Be7B (space group Fm-3m, #225) was studied in r²SCAN, where its mass per unit volume equals 2.00 g/cm3, its atomization energy per atom equals 3.86 eV per atom and its total DOS at the Fermi energy equals 0.222 per eV per atom.
Within r²SCAN, Li2Hg2Zn (space group P4/m) is found to have a mass per unit volume of 9.23 g/cm3, an E_hull (compound itself excluded from the hull) of 65 meV per atom, an atomization energy per atom of 1.36 eV per atom and a total DOS at the Fermi energy of 0.28 per eV per atom.
Mg3MoO6 (space group R3, #146) was studied in r²SCAN+U, where its mass per unit volume equals 4.20 g/cm3.
Within r²SCAN, Ba2SiH6 (space group P3m1, #156) is found to have a mass per unit volume of 3.51 g/cm3 and an atomization energy per atom of 2.95 eV per atom.
Within r²SCAN+rVV10, Li3Au2I5 (space group C222) is found to have a mass per unit volume of 5.34 g/cm3, an E_hull (compound itself excluded from the hull) of 33 meV per atom and an atomization energy per atom of 2.78 eV per atom.
Li4Ni3FeO8 (space group P-1) was studied in r²SCANh, where its mass per unit volume equals 4.76 g/cm3.
TlSbS2 (space group C2/c) was studied in GGA-PBE, where its mass per unit volume equals 5.25 g/cm3, its E_hull (compound itself excluded from the hull) equals 8 meV per atom and its atomization energy per atom equals 3.04 eV per atom. Measurements on TlSbS2 (weissbergite, P-1) find a density of 5.79 g/cm³.
Within r²SCAN, NaPtB (space group P2_13, #198) is found to have a mass per unit volume of 7.94 g/cm3, an atomization energy per atom of 4.56 eV per atom and a total DOS at the Fermi energy of 0.199 per eV per atom.
Within r²SCAN+rVV10, Y2BiThO4 (space group P4/mmm) is found to have a mass per unit volume of 7.87 g/cm3, an E_hull (compound itself excluded from the hull) of 18 meV per atom, an atomization energy per atom of 7.07 eV per atom and a total DOS at the Fermi energy of 0.07 per eV per atom.
Within r²SCAN+rVV10, Cs2GeCl4 (space group Pnma, #62) is found to have a mass per unit volume of 3.44 g/cm3, an E_hull (compound itself excluded from the hull) of 18 meV per atom and an atomization energy per atom of 3.35 eV per atom.
Within r²SCAN, RbVTeO6 (space group P1, #1) is found to have a mass per unit volume of 4.77 g/cm3, an E_hull (compound itself excluded from the hull) of 17 meV per atom and an atomization energy per atom of 4.61 eV per atom.
Within r²SCAN, TaGeAs (space group P4/nmm, #129) is found to have a mass per unit volume of 10.74 g/cm3, an E_hull (compound itself excluded from the hull) of 33 meV per atom, an atomization energy per atom of 5.29 eV per atom and a total DOS at the Fermi energy of 0.26 per eV per atom.
YB3O6 (space group P-6c2, #188) was studied in r²SCAN, where its mass per unit volume equals 2.31 g/cm3, its E_hull (compound itself excluded from the hull) equals 97 meV per atom and its atomization energy per atom equals 6.84 eV per atom.
RbNaMg2F6 (space group P4mm, #99) was studied in r²SCAN, where its mass per unit volume equals 3.56 g/cm3, its E_hull (compound itself excluded from the hull) equals 31 meV per atom and its atomization energy per atom equals 4.55 eV per atom.
Within r²SCAN, AgAuBe2 (space group P21) is found to have a mass per unit volume of 10.40 g/cm3 and a total DOS at the Fermi energy of 0.225 per eV per atom.
ThPaSbTe (space group F-43m, #216) was studied in r²SCAN+rVV10, where its mass per unit volume equals 10.71 g/cm3, its atomization energy per atom equals 5.55 eV per atom and its total DOS at the Fermi energy equals 0.685 per eV per atom.
Ni4Be3Zn (space group P4/mmm) was studied in r²SCAN, where its mass per unit volume equals 7.23 g/cm3, its E_hull (compound itself excluded from the hull) equals 1 meV per atom, its atomization energy per atom equals 4.35 eV per atom and its total DOS at the Fermi energy equals 0.27 per eV per atom.
CsTi2Cu2As4 (space group C222) was studied in r²SCAN, where its mass per unit volume equals 4.19 g/cm3, its E_hull (compound itself excluded from the hull) equals 95 meV per atom, its atomization energy per atom equals 3.81 eV per atom and its total DOS at the Fermi energy equals 0.61 per eV per atom.
ThFe3Ni2 (space group P6/mmm, #191) was studied in r²SCAN, where its mass per unit volume equals 9.63 g/cm3, its E_hull (compound itself excluded from the hull) equals 90 meV per atom, its atomization energy per atom equals 4.99 eV per atom and its total DOS at the Fermi energy equals 0.83 per eV per atom.
Nb3RhH (space group P42/mmc) was studied in r²SCAN+rVV10, where its mass per unit volume equals 8.98 g/cm3, its E_hull (compound itself excluded from the hull) equals 83 meV per atom, its atomization energy per atom equals 5.92 eV per atom and its total DOS at the Fermi energy equals 0.62 per eV per atom.
TaC2O4 (space group Cm, #8) was studied in r²SCAN+rVV10, where its mass per unit volume equals 4.39 g/cm3, its E_hull (compound itself excluded from the hull) equals 287 meV per atom and its atomization energy per atom equals 6.75 eV per atom.
scheelite-type CaSeO4 was studied in optB86b-vdW, where its mass per unit volume equals 4.07 g/cm3. In experiments on it, the density is 3.93 g/cm³ (tetragonal).
Within GGA-PBEsol, BaRh2B2 (space group I4/mmm, #139) is found to have a mass per unit volume of 7.14 g/cm3 and a total DOS at the Fermi energy of 0.24 per eV per atom.
Within r²SCAN, Li2AgSb (space group F-43m, #216) is found to have a mass per unit volume of 5.59 g/cm3, an E_hull (compound itself excluded from the hull) of -6 meV per atom and an atomization energy per atom of 2.65 eV per atom.
KSb (space group P2_1/c, #14) was studied in r²SCAN+rVV10, where its mass per unit volume equals 3.56 g/cm3, its E_hull (compound itself excluded from the hull) equals -42 meV per atom and its atomization energy per atom equals 2.43 eV per atom. In the lab, it shows a density of 3.52 g/cm³ (X-ray).
Within r²SCAN, KICl2 (space group P6_3/mmc, #194) is found to have a mass per unit volume of 2.42 g/cm3, an E_hull (compound itself excluded from the hull) of 54 meV per atom and an atomization energy per atom of 2.38 eV per atom.
Within rev-vdW-DF2, half-Heusler LiMgSb is found to have a mass per unit volume of 3.48 g/cm3 and an E_hull (compound itself excluded from the hull) of -81 meV per atom.
NaGaSeS (space group Fmmm) was studied in r²SCAN+rVV10, where its mass per unit volume equals 3.99 g/cm3, its E_hull (compound itself excluded from the hull) equals 23 meV per atom and its atomization energy per atom equals 3.53 eV per atom.
Ba3SrB8S16 (space group P422, #89) was studied in r²SCAN, where its mass per unit volume equals 3.09 g/cm3, its E_hull (compound itself excluded from the hull) equals 26 meV per atom and its atomization energy per atom equals 4.85 eV per atom.
Li2BiTa3S6 (space group C2/m, #12) was studied in optB86b-vdW, where its mass per unit volume equals 7.13 g/cm3, its E_hull (compound itself excluded from the hull) equals 133 meV per atom and its total DOS at the Fermi energy equals 0.04 per eV per atom.
Within r²SCAN, Zr5CdP4 (space group P-3m1, #164) is found to have a mass per unit volume of 5.85 g/cm3, an E_hull (compound itself excluded from the hull) of 108 meV per atom, an atomization energy per atom of 5.52 eV per atom and a total DOS at the Fermi energy of 0.72 per eV per atom.
CsAg3O2 (space group P-3m1, #164) was studied in r²SCAN, where its mass per unit volume equals 5.34 g/cm3, its E_hull (compound itself excluded from the hull) equals 54 meV per atom and its atomization energy per atom equals 2.96 eV per atom.